formula	space group	functional	result
C18H15BrO3	P21	r²SCAN+rVV10	average Bader volume per C atom 10.0 Å3; average Bader volume per H atom 6.4 Å3; average Bader volume per O atom 16.0 Å3; average Bader volume per Br atom 37.9 Å3
K2NHS2O6	C2/c	r²SCAN	average Bader charge of K 0.90 e; average Bader charge of N -1.58 e; average Bader charge of H 0.50 e; average Bader charge of S 3.93 e; average Bader charge of O -1.43 e
CsNpVBr6	P312	HSE	computed bandgap energy 3.75 eV
cobaltomenite (CoSeO3·2H2O)	-	r²SCAN+U	magnetic moment 0.00 μ_B/atom
Sc3PdGa2AlGe2	Amm2	r²SCAN	interband ε2 at 0.5 eV 44; interband ε2 at 0.75 eV 18; interband ε2 at 1 eV 26; interband ε2 at 1.25 eV 25; interband ε2 at 1.5 eV 22; interband ε2 at 2 eV 23
K5ThF9	Cmc21	r²SCAN+SOC	hole-band spin splitting 6 meV; spin splitting of the conduction band 0.00 meV
VAl2	I41/amd	r²SCAN	ωp 2.50 eV; rms band velocity at the Fermi level 2.89 ×10⁵ m/s; bulk resistivity × electron mean free path 23.8 ×10⁻¹⁶ Ω m²; ħω_p,min 1.71 eV; ωp,max 2.82 eV; ρ0λ along the best axis 18.4 ×10⁻¹⁶ Ω m²
Ca6IrZn2	P21/c	r²SCAN	N(EF) 0.64 per eV per atom
C6H4Cl4GaNSTe	P-1	r²SCAN+rVV10 shifted to the HSE06 gap	RI at 589 nm (vibration direction 32° from a) 1.78; n at 589 nm along the indicatrix axis 45° from the crystallographic c axis 2.46; index of refraction at 49° to the b-axis for a wavelength of 589 nm 3.51
Rb2KCdF5	Immm	r²SCAN	me* (DOS) 0.53 m_0; effective density of states for electrons at T = 300 K 9.7e+18 cm^-3; energy offset of the second conduction band from the first 2.45 eV; hole effective mass 1.9 m_0; mdh* 6.7 m_0; Nv at 300 K 4.4e+20 cm^-3
C12H8CuN4S2	C2/c	r²SCAN+rVV10	shortest C–H distance 1.08 Å; shortest C–N distance 1.18 Å; shortest C–S distance 1.62 Å; shortest Cu–N distance 1.93 Å
MnPd6Sn	P4/mmm	r²SCAN	electronic density of states N(EF) with SO coupling 0.61 per eV per atom
C11H15N3O6	P-1	r²SCAN+SOC	hole-band spin splitting 0.00 meV; spin-splitting parameter α of the valence band 0.00 eV Å; spin splitting of the conduction band 0.00 meV; linear spin-splitting coefficient of the conduction band 0.00 eV Å
NaMgZnF6	P42nm	r²SCAN	electric field gradient Vzz at Na 0.44 ×10²¹ V/m²; EFG asymmetry parameter η at the Na site 0.38; magnitude of e²qQ/h at the Na site 1.10 MHz; max. NQR freq. (Na) 0.562 MHz; electric field gradient Vzz at Mg -0.52 ×10²¹ V/m²; EFG asymmetry parameter η at the Mg site 0.08
K4PbPu3O12	R-3	r²SCAN+U	cell volume per atom 16.0 Å³/atom
Na2AgF4	P21/c	r²SCAN	average Bader charge of Na 0.90 e; average Bader charge of Ag 1.20 e; average Bader charge of F -0.75 e